First-principles data

SiCO4 (#3), +4.5% (001) biaxial strain, out-of-plane dimension fixed by SevenNet-0 (machine-learned potential) (remark: without LO-TO splitting) -> ω_max(Γ) 1187 cm^-1
ordered GeS0.5Se0.5 (#166), pressurized to 2 GPa by GGA-PBE -> a-axis lattice constant 3.879 Å, cell length c 18.98 Å, ρ_calc 5.161 g/cm^3, average nearest-neighbour interatomic distance 2.723 Å